AlGa2BAs4 (R3m), (11-20) slab, t_film = 5.8 Å
functional: r2SCAN+D4
conduction band minimum below the vacuum level: 4.47 eV

Na2KSbCl6 (R3), neutral Cl(i), 30 atoms per supercell, pure elements as reference
functional: MS0
remark: doubtful: it includes the strain energy of another functional's geometry
ΔE_f: 0.67 eV

Al3Co (P63/mmc), neutral Al(Co), 32-atom cell, Al-rich growth conditions
functional: optB88-vdW
remark: doubtful: it includes the strain energy of another functional's geometry
ΔE_f: 2.74 eV

Ni2PtFe (I4/mmm)
functional: DFT-HSE06
remark: doubtful: it includes the strain energy of another functional's geometry
formation energy from the elements: -0.30 eV per atom

Al5GaAs3Sb3 (Pm), neutral Al(Sb) (site 2 of 3), 48-atom supercell
functional: AM05
remark: doubtful
calculated gap between the highest occupied and lowest unoccupied levels: 0.039 eV

Pb2Cd2S3Te (P1), neutral Cd-on-Pb antisite (next to 5 S and 1 Te), 32-atom cell, from the pure elements
functional: SevenNet-0 (machine-learned potential)
ΔE_f: 0.31 eV

NaLi3N12 (C2/m)
functional: PET-MAD-S 1.6 (machine-learned potential)
formation energy from the elements: -0.19 eV per atom

Sb2Se3 (P21/m), As substituting for Se (site 3 of 3), 1 in 24
functional: rev-vdW-DF2
remark: doubtful: it includes the strain energy of another functional's geometry
energy of substitution: 1.40 eV

SnAg2SiTe4 (Fmm2), neutral V(Te) (site 1 of 2), 32-atom supercell
functional: DFT-PBEsol
DOS within ~0.4 eV of E_F: 0.085 states/eV per atom

Sn2Pt3 (Pnma)
functional: DFT-r2SCAN
DOS within ~0.4 eV of E_F: 0.348 states/eV per atom

Cd4SeSTe2 (Pm)
functional: MS1
remark: doubtful: it includes the strain energy of another functional's geometry
excess enthalpy over a mechanical mixture of R3m Cd2SeTe and R3m Cd2STe: 0.194 meV atom⁻¹

CoSc2Si2 (C2/m)
functional: MS-B86bl
DOS within ~0.2 eV of E_F: 0.682 states/eV per atom

Ga6PAs4Sb (Cm), neutral V(Ga) (site 1 of 6), 36 atoms per supercell, pure elements as reference
functional: DFT-HSE06
remark: doubtful: it includes the strain energy of another functional's geometry
ΔE_f: 3.18 eV

BaCo2N2 (I4/mcm), O substituting for N, 1 in 12
functional: DFT-r2SCAN
DOS within ~0.4 eV of E_F: 0.335 states/eV per atom

ZnCu3Sn3SiP8 (C2)
functional: WC
remark: doubtful: it includes the strain energy of another functional's geometry
excess enthalpy over a mechanical mixture of C2 Zn4Sn3SiP8 and C2 Cu4Sn3SiP8: 10.92 meV atom⁻¹

CoGa2Al6 (P-62m), (10-10) surface, 17.8 Å film
functional: DFT-r2SCAN
electron work function: 4.33 eV